DFT results

When CdB2PbO6 [R-3, rhombohedral] is calculated with SevenNet-0 (machine-learned potential), the lowest q = 0 optical phonon frequency ν_opt (minus sign if imaginary) is 103.1 cm⁻¹. When magnesium boron nitride [P4/mmm, tetragonal] (+2.4% uniaxial strain along [001]) is calculated with DFT (PBEsol), the lowest q = 0 optical phonon frequency ν_opt (minus sign if imaginary) is 146.4 cm⁻¹, the lattice thermal conductivity at room temperature, averaged over x, y and z is 14.93 W/(m K), the phonon thermal conductivity perpendicular to the c-axis at room temperature is 17.20 W/(m K), the c-axis κ_lat at room temperature is 10.39 W/(m K) and the orientation-averaged phonon thermal conductivity at room temperature for isotopically pure material is 15.32 W/(m K). When mercuric iodide [Cmc21, orthorhombic] (at 2 GPa) is calculated with r2SCAN+D3(BJ), the lowest q = 0 optical phonon frequency ν_opt (minus sign if imaginary) is 13.59 cm⁻¹. We ran DFT (PBEsol) on ScYTa2O8 [P2] and found that its lowest q = 0 optical phonon frequency ν_opt (minus sign if imaginary) is 90.00 cm⁻¹, its average high-frequency dielectric constant is 4.877 and its orientationally averaged refractive index in the long-wavelength limit is 2.208.